First-principles data

Formula; Symmetry; System; Theory; VBM depth below vacuum [eV]
Bi2AgSe3Cl; P2_1/m; (010) slab, 8.2 Å film; DFT-PBEsol; 5.13
MnS2O6F2 (manganese(II) fluorosulfate); P-3; freestanding sheet, 2 layers; rVV10; 6.39
In2Te3; C2/m; sheet, 1 layer; HISS; 5.48
Pt2Hf3Se10; C2/m; freestanding sheet, 2 layers; vdW-DF-C09; 5.44
BiSrO2Br; P2_1/m; (110) slab, 10.8 Å film; r²SCAN+rVV10; 6.16
Al2PSb; I-42d; (110) slab, 6.2 Å film; DFT (LDA); 5.39
Cd4HgS4Te; Cm; (010) surface, 8.4 Å film; DFT (LDA); 5.87
In4PAsSb2; P3m1; (11-20) surface, 11.0 Å film; DFT-HSE06; 5.08
CaMgSb2; Pmmn; (100) surface, 8.7 Å film; DFT-PBEsol; 3.76
CdSnO3 (cadmium metastannate); Pnma; (100) slab, 8.4 Å film; HSEsol; 7.33
Ga3P2As; C2/m; (100) slab, 11.8 Å film; DFT-r2SCAN; 4.83
Cs2TeO2F4; C2/m; (010) slab, 6.3 Å film; DFT-PBEsol; 5.87